Simulation summary

ωB97M-V/SMD//B3LYP-D4 run on the aqueous cleavage of the Si-Si bond of SiHF2-SiH3 (a cluster model of silicon) by NH2O⁻, 3 further explicit waters, etchant at 1 mol/L, associative path (remark: this method missed its lab check) finished: electronic energy of the fourth intermediate relative to the separated reactants (with the bond broken and a new group on the center) = -119.4 kJ/mol, electronic energy of transition state 5 (H transfer) vs. separated reactants = -105.4 kJ mol⁻¹, electronic energy of the post-reaction complex with respect to the separated reactants = -232.3 kJ mol⁻¹